First-principles data

crystal  symmetry  system  functional  remark  result
InAl3N4  P3m1  neutral In vacancy, 32-atom cell  PBE  doubtful: the moment doesn't fit the electron count, so bands are partly filled on this k-mesh  cell spin magnetic moment 2.064 μ_B; largest atomic spin magnetic moment 0.195 μ_B
triclinic CaGe2O5  -  neutral germanium vacancy (V_Ge) (site 3 of 3), 32-atom supercell  PBE  -  cell spin magnetic moment 4 μ_B; largest atomic spin magnetic moment 0.766 μ_B
Mg2SnGeO6  R3  neutral tin vacancy (V_Sn), 40-atom supercell  PW91  -  cell spin magnetic moment 4 μ_B; largest atomic spin magnetic moment 0.587 μ_B
Cd5HgS6  P3m1  neutral Cd vacancy (site 4 of 5), 36-atom cell  PBE+D3(BJ)  doubtful  cell spin magnetic moment 0.000 μ_B
nickel(II) oxide  R-3m  copper-for-nickel substitution (Cu_Ni), 1 of 14 replaced  r2SCAN  -  cell spin magnetic moment 1 μ_B; largest atomic spin magnetic moment 1.573 μ_B
epsilon-iron monosilicide  P213  cobalt-for-iron substitution (Co_Fe), 12.5% Co substitution  r2SCAN  doubtful: the moment doesn't fit the electron count, so bands are partly filled on this k-mesh  cell spin magnetic moment 7.163 μ_B; largest atomic spin magnetic moment 1.335 μ_B
InAlN2  R-3m  neutral indium vacancy (V_In), 28-atom supercell  PBE  doubtful: the moment doesn't fit the electron count, so bands are partly filled on this k-mesh  cell spin magnetic moment 1.25 μ_B; largest atomic spin magnetic moment 0.096 μ_B
In2PAs  R3m  neutral phosphorus vacancy (V_P), 28-atom supercell  r2SCANh  doubtful  cell spin magnetic moment 1 μ_B